Computed values

alpha-cristobalite SiO<sub>2</sub> (101) surface carrying 4.9 × 10¹⁴ single silanols/cm², band of the bend of OH bonded to Si (mixed with the Si-O stretch of OH bonded to Si; motion of the slab's own bonds; 3 modes per cell) at the reacting site after the step Ga-O-H* + HfCl4 → Ga-O-HfCl3* + HCl (earlier: GaMe3 binds at O-H and loses Me as CH4, then H2O replaces the grafted group's Me with OH, releasing CH4 (twice)), 1.6 nm² surface cell | r2SCAN+rVV10 (remark: the product may have lower forms) | fraction of the band's vibrational character from the assigned motion 56 %